First-principles data

compound; symmetry; method; d_avg (O site to first-shell neighbours) [Å]
MgHgO₁₀; C2/m; PBE+D3(BJ); 1.552